Within HISS, Fr₂MoOCl₅ (I4mm) is found to have a lowest optical phonon frequency at Γ (imaginary shown as negative) of 22.58 cm^-1.
Within r2SCAN+D3(BJ), YHBr₂ (P6₃/mmc) is found to have an electron band mass of 1.06 m_e.